Calculated properties

According to PBEsol, InCuPt2 (P4/mmm) has a C33 of 259.8 GPa, a C44 of 85.02 GPa, an isotropic Poisson ratio (VRH) of 0.340, a longitudinal wave velocity of the polycrystalline aggregate of 4.344 km s⁻¹, a polycrystalline transverse sound velocity of 2.140 km s⁻¹ and a Debye temperature from elastic constants of 289.0 K. According to CAM-B3LYP, InAl3Sb4 (I-42m) has a theoretical largest E_g near the Fermi energy of 3.946 eV and a theoretical E_LUMO − E_HOMO of 3.946 eV. At the TASK level, Li substituting for Sn in 2H-SnS2 (P-3m1) (16.7% Li) shows a cell spin magnetic moment of 3 μB and a highest spin magnetic moment among all atomic sites of 0.286 μB. According to r2SCAN, the point defect Ga_{B} in CuBS2 (I-42d) (1 of 10 replaced) has a substitution energy E_sub of -0.58 eV. At the HSE06 level, RaPo (Fm-3m) shows a V/N of 50.1 Å³/atom. According to EV93, the (110) surface of HfZrRuCo (F-43m) (4.5 Å film) has a total magnetic moment per atom of 0.01 μ_B/atom. At the HSE12s level, the point defect Te_{I} in a sheet of RhClI2 (1 of 16 replaced) (remark: doubtful) shows an ionization potential of 6.69 eV. At the PBEsol level, hcp Al (P63/mmc) shows an average DOS within approximately ±0.4 eV of the Fermi level of 0.403 states/eV per atom. According to HSE06, the point defect Y_{Sc} in In5RhSc (P4/mmm) (1 of 4 replaced) (remark: doubtful: it includes the strain energy of another functional's geometry) has a substitution energy E_sub of -0.57 eV. According to r2SCAN, the (1 1 0) facet of Cr2Ti2C3 (C2/m) (11.3 Å thick) has an average DOS within approximately ±0.2 eV of the Fermi level of 0.587 states/eV per atom. At the PET-OMAD-S+D3(BJ) (machine-learned potential) level, the point defect V_{S}^× (next to 4 Zn) in ordered Mg0.25Zn0.75S0.5Se0.5 (Pm) (32-atom supercell, referenced to the pure elements) shows a ΔE_f of 3.88 eV. According to r²SCAN-L, IrNiSe4 (C2/m) (remark: doubtful: it includes the strain energy of another functional's geometry) has a formation enthalpy of -0.31 eV/atom.